Calculated properties

N vacancy with added H near the interface of SiO2 on the polar faces of GaN, interface 1 (SiO2 on Ga-polar GaN(0001)), 1.3 Å into the GaN by HSE06 (remark: one site in one model; its depth differs with its charge) -> net spin moment (charge state +1) 1 μB, length of the H atom's shortest bond, to Ga (charge state +1) 1.531 Å, intrinsic atomic orbital (IAO) charge of the H atom (charge state +1) -0.07 e, largest Hirshfeld spin of one atom, on Si (charge state +1) 0.33 μB
reaction Ru(cymene)(tmm)* → Ru(cyclo[C(C(CH3)2)CHCHC(CH3)CHCH])(tmm)* + H* on Ru(0001) precovered with 5.0 O per nm², 1.59 nm² cell, cymene: p-cymene, tmm: trimethylenemethane by r²SCAN+rVV10//rev-vdW-DF2 (remark: the same calculation in rev-vdW-DF2 missed its lab check on clean surfaces' barriers; any barrier to entering the layer is left out) -> energy of the transition state relative to the gas-phase reactant -1.37 eV
wurtzite GaN (space group P63mc), Mn on Ga's site next to interstitial Be, charge +1, spin 5/2, about Cs symmetry, nucleus: Ga with 4 N at 1.91 to 1.97 Å, 3.21 Å from the atom with the most spin by r²SCAN on HSE06 geometries (remark: the isotropic part lacks core polarization; in a test radical the isotropic part was over 25% off the all-electron value) -> isotropic ⁶⁹Ga hyperfine coupling a 15.8 MHz, axial ⁶⁹Ga hyperfine coupling b (A∥ = a + 2b) 0.96 MHz
N_O near the a-Al2O3/a-InGaZnO4 interface, 6.6 Å into the amorphous InGaZnO4 from interface 2, at a site bonded to 2 Ga + 1 In + 1 Zn, Fermi level at the VBM of amorphous InGaZnO4, against N2 molecules and O2 molecules by HISS (remark: one site in one model; includes a wider rearrangement of the stack; not checked against measurements) -> formation energy (charge -1) 6.30 eV
Si2H6* + F* → SiH3SiH2* + HF* on TaSi2(10-12) (Si termination, precovered with 15.7 F per nm²), surface cell area 1.53 nm² by harmonic transition-state theory on r²SCAN+rVV10//rev-vdW-DF2 (remark: the same calculation in rev-vdW-DF2 missed its lab check on clean surfaces' barriers; the surface itself rearranges; the layer rearranges into a lower form than its reference; an adsorbed state may be short-lived; the layer has a lower arrangement that the search missed; the search may have missed a lower arrangement of the layer; may include a further rebuilding of the surface) -> log10 of the backward rate constant in s⁻¹ (300 °C, per site at unit coverages) 1.5
ordered Hf0.5Zr0.5O2 (space group Pc, #7), Y(Zr)-v(O), atomically ordered alloy, global-minimum geometry for each charge state q by HSE06 (remark: not checked against measurements) -> transition level above valence band (+2/+1) 0.43 eV, pressure coefficient of the transition level's height above the valence band (+2/+1) -5 meV/GPa, pressure coefficient of the transition level's depth below the conduction band (+2/+1) 16 meV/GPa
CaO(100) at zero adsorbate coverage, ligand transfer O* + Hhfac → O-H* + hfac*, which hands hfac to a top Ca atom (originally bonded to 5 O), 1.37 nm² surface cell by r²SCAN+rVV10 -> length of the new O-Ca bond in the product 2.49 Å, length of the new H-O bond in the product 0.97 Å
third transition state for cleavage of the Si–Ge bond in the SiGe cluster model Si(OH)2F-GeH3 by HF2⁻ in aqueous solution, 3 further explicit waters, etchant at 1 mol/L, associative path; at this point: 3 H transfers by B3LYP-D4/C-PCM -> Si-Ge distance (bond to the leaving group) 4.129 Å, magnitude of the imaginary frequency 1142 cm-1
Ni_i in amorphous Nb2O5, Fermi energy at midgap by DD-PBE0 on r²SCAN geometries (remark: not checked against measurements; a learned potential made the glass) -> most stable charge state 2 e
the aqueous oxidation of the Si-Ge bond of SiH(GeH3)(OH)-GeH3 (a cluster model of SiGe) by H2O2 with NH3, 3 further explicit waters, etchant at 1 mol/L, its parts already together, multistep oxidation by r²SCAN-D4/SMD//B3LYP-D4 (remark: this method missed its lab check) -> Gibbs energy of the reactant complex relative to the separated reactants (25 °C) 9.5 kJ/mol, Gibbs energy of the first transition state relative to the separated reactants (Si-O forms and H transfer, 25 °C) 30.6 kJ/mol, Gibbs energy of the intermediate relative to the separated reactants (adduct, 25 °C) 25.2 kJ/mol, Gibbs energy of the second transition state relative to the separated reactants (Ge-O forms, Si-Ge breaks, O-O breaks and H transfer, 25 °C) 9.1 kJ/mol, Gibbs energy of the product complex relative to the separated reactants (25 °C) -430.9 kJ/mol
cubic zinc-blende ZnS with 33.3% of the cations substituted by Mg, 0 GPa, Zn32Mg16S48 quasirandom supercell, single configuration by r2SCAN (remark: not checked against measurements) -> lattice constant a 5.481 Å
cubic (zinc-blende) ZnS(110) with a 1:1 H2S:top-layer Zn ratio, one third of the H2S split to SH + H, O atom (in OH; bonded to H, and to S of the surface; accepting an H bond from S, donating an H bond to S) of reacted atomic O (turned into OH (with H from the slab, on S)), surface concentration Γ = 0.82 nm⁻² by PBEsol ΔSCF on r²SCAN+rVV10 geometries (remark: its lab check passed, but had no case like this; the surface is metastable, as it has a lower form; other products may be lower; less sure, as electrons probably drifted into a level that the hole pulls down) -> core-level O 1s binding energy (from the vacuum level of the adsorbate-free surface, calibrated to one measured line) 537.57 eV
thermal ALD of Rh on Rh(211) from Rh(MeCp)(chd), then HCOOH, doses: 10 Pa for 2 s then 100 Pa for 10 s, with 5 s purges, chd: 1,3-cyclohexadiene by a mean-field microkinetic model on RPBE//rev-vdW-DF2 (worse than guessing on published processes) (remark: this model missed its lab check; every site acts as a step edge in the model; the precursor already loosens a ligand as it lands; the model has no sink for the precursor's carbon, so any that stays limits growth; unlimited, CVD-like growth from an endless supply of gas) -> net Rh growth per cycle (300 °C) 0.67 atoms/nm², net Rh growth per cycle (400 °C) 0.86 atoms/nm²
RuSi (space group Pm-3m), Pd migration by the vacancy mechanism, on Si's site, paired with a vacancy of Si by optB86b-vdW on r²SCAN geometries (remark: not checked against measurements; activation energies built on it missed their lab check) -> migration barrier (in all three dimensions) 2.87 eV, top of the highest hop in which the guest moves (above the lowest guest-vacancy pair) 2.87 eV
Ta (space group Im-3m), dissolved Be by RPBE on r²SCAN geometries (remark: the same calculation in r2SCAN missed its lab check on differences between solutes) -> equilibrium activation energy of diffusion by vacancies, from its most stable site 3.35 eV
the aqueous cleavage of the Ta-O bond of TaO(OH)2-OTaO(OH)2 (a cluster model of Ta2O5) by OH⁻, no further explicit waters, etchant at 1 mol/L, hydrolysis by r²SCAN-D4/SMD//B3LYP-D4 (remark: this method missed its lab check; includes the metal's uptake of water; the metal may hold too few waters; with so few waters the separated reactants lie too high, so the etchant seems too reactive; forms with a further bridge, which can be much lower, were left out) -> Gibbs energy of the reactant complex relative to the separated reactants (25 °C) -129.7 kJ/mol, Gibbs energy of the product complex relative to the separated reactants (25 °C) -72.2 kJ/mol
the reaction SiH3N(CH3)2* → SiH2N(CH3)2* + H* on Si-terminated IrSi(011) (axes b < a < c) precovered with 7.6 Cl per nm², 1.57 nm² cell by harmonic transition-state theory on rev-vdW-DF2 (remark: this method missed its lab check on clean surfaces' barriers; the layer rearranges into a higher form than its reference, and a lower one may exist; any barrier to entering the layer is left out; may be too fast, as any rise to the separated fragments isn't counted) -> log10 of the reaction probability per collision from the gas (300 °C, if the layer doesn't block it) -7.1
Hf0.5Zr0.5O2 in the tetragonal P42/nmc phase with 3.12% barium and 6.25% tantalum substitution on the cation sublattice, 0 GPa, Zr15Hf14Ta2BaO64 quasirandom supercell, single configuration by r²SCAN+rVV10 (remark: not checked against measurements; the tetragonal cell is distorted, and is tetragonal only on average) -> Hill bulk modulus 149 GPa, Hill shear modulus 57 GPa
tungsten (space group Im-3m, #229), [01-1]-oriented step edge, as found on vicinal surfaces inclined toward (111), on the (211) face, vicinal model: unreconstructed (322), single-height steps, terrace width = 9.1 Å by PBEsol -> lowering of the step energy by relaxation (per period) 182 meV, number of missing neighbours per period (within 3.28 Å, beyond the terraces') 1.33, step period 4.46 Å, step height 1.29 Å
F_i in a-In-Ga-Zn-O (In:Ga:Zn = 1:1:2), q = -1, fluoride, d(F–Zn) = 2.01 Å, d(F–In) = 2.15 Å by r2SCAN (remark: a learned potential made the glass) -> highest harmonic wavenumber of the defect's atoms, with the host held 391 cm-1, Bader charge of that F -0.80 e
amorphous multicomponent oxide with In, Ga and Zn cations in a mole ratio of 1:4:1, In atom (bonded to 5 O; 3.62 Å from the defect) at an O vacancy holding one H (charge +1; as H on metal; the missing O was bonded to 1 In, 1 Ga and 1 Zn; nearest metals Ga at 1.9 Å, In at 2.1 Å, Zn at 2.2 Å, Ga at 3.5 Å and Zn at 3.6 Å) by LAK on r²SCAN geometries (remark: such values missed their lab check, which had only other elements; a learned potential made the glass) -> quadrupole coupling C_Q of ¹¹⁵In 165 MHz
wurtzite beryllium oxide, B(Be)-F(O), ground-state configuration in each charge state by r2SCAN (remark: not checked against measurements) -> transition level above valence band (+1/0) 5.49 eV, pressure coefficient of the transition level's height above the valence band (+1/0) 14 meV/GPa, pressure coefficient of the transition level's depth below the conduction band (+1/0) 35 meV/GPa
SiMe3(NHSiMe3) adsorbed on bare In0.5Ga0.5As(110), molecular adsorption, coverage 0.51 nm⁻² by r²SCAN+rVV10 (remark: the alloy is an ordered stand-in) -> net Bader charge on the adsorbate 0.04 e, vacuum level shift on adsorption -0.67 eV
reactant adduct in the vapor-phase protolysis step Mo(CH3O)2Cl2 + CH3OH → Mo(CH3O)3Cl + HCl, triplet spin state by ωB97X-D3(BJ) -> Mo-Cl distance (bond that the reaction breaks) 2.30 Å, Mo-Cl Mayer bond order (bond that the reaction breaks) 0.93, H-O distance (bond that the reaction breaks) 0.97 Å, H-O Mayer bond order (bond that the reaction breaks) 0.94, Mo-O distance (bond that the reaction forms) 2.23 Å, Mo-O Mayer bond order (bond that the reaction forms) 0.31
molybdenum mononitride (space group Pnma, #62), Nb impurity, rich limits from the elemental reference phases or the onset of spontaneous vacancy formation, neglecting secondary compound phases by PBEsol on r²SCAN geometries (remark: not checked against measurements; the perfect host can distort, which makes this less sure; this route is in doubt) -> equilibrium activation energy of diffusion as an interstitial, from its most stable site (Mo-rich) 10.96 eV, equilibrium activation energy of diffusion as an interstitial, from its most stable site (N-rich) 12.03 eV
N on O's site near the interface of amorphous HfO2 on amorphous InGa3Zn2O8, 1.9 Å into the amorphous HfO2 from interface 1, at a site bonded to 3 Hf + 1 Zn by TASK (remark: one site in one model; includes a wider rearrangement of the stack; the same calculation in HSE06 missed its lab check) -> effective correlation energy U (charge +1) 0.51 eV, effective correlation energy U (charge 0) -0.61 eV
uncovered (111) face of CoSi2 with a terminal silicon–cobalt–silicon trilayer, surface Co atom (bonded to H and 7 Si, and to C of the adsorbate; 0.4 Å below the adsorbate-free surface's top heavy atom) beside intact adsorbed NiCp2, surface concentration Γ = 0.91 nm⁻² by r²SCAN+rVV10 (remark: partly dissociated, with a bond stretched by over 18%) -> bond length Co-H 1.70 Å, shortest bond length Co-Si 2.28 Å, longest bond length Co-Si 2.42 Å, bond length Co-C (to the adsorbate) 2.19 Å
reactant complex of the gas-phase oxidative addition Cu(acac) + HCl → CuH(acac)Cl, singlet; acac: acetylacetonate by PW6B95-D3(BJ)//ωB97X-D3(BJ) (remark: not checked against measurements) -> enthalpy at 298 K relative to the separated reactants -52.2 kJ/mol
O out-diffusion at the Si/Ti-terminated C54-TiSi2(131) surface, axes a < b < c, the most weakly bound atom of an adsorbed layer of 5.4 O atoms/nm² (4 per cell), with the others left on the surface, from its most stable site 2.15 to 4.3 Å deep to that up to 2.15 Å deep by rev-vdW-DF2 + harmonic transition-state theory (remark: not checked against measurements) -> log10 of the rate constant in s⁻¹ (200 °C) 12.3, log10 of the rate constant in s⁻¹ (300 °C) 12.4, log10 of the rate constant in s⁻¹ (400 °C) 12.5
a shorted capacitor of polar (Pca21) Hf0.5Zr0.5O2 (001) between W(110) electrodes, 8 cation planes thick, ordered alloy, bcc W strained to fit the film, abrupt single-domain model, polarization counted from cubic fluorite, with 1/2 O added for each outermost cation at its top interface, polarized away from the top interface by RPBE on r²SCAN+rVV10 geometries (remark: not checked against measurements) -> out-of-plane electric field in the film (negative if it opposes the polarization) 2.2 MV/cm
Al(CH3CH(CH2)CH3)3 adsorbed on Al/Ni-terminated NiAl(110) precovered with 1.8 dmap per nm², 1.64 nm² cell, dmap: 1-dimethylamino-2-propoxide by rev-vdW-DF2 -> longest Al-C bond length within the adsorbate 1.99 Å, longest C-C bond length within the adsorbate 1.55 Å
free-standing rutile (P42/mnm) GeO2(110) slab with 4 cation layers, 2×1 supercell, 2 NH3 adsorbed on each surface per 36 Å² cell by LDA on r²SCAN+rVV10 geometries (remark: not checked against measurements; sensitive to the arrangement of H) -> magnitude of the difference between its faces' vacuum levels 0.00 eV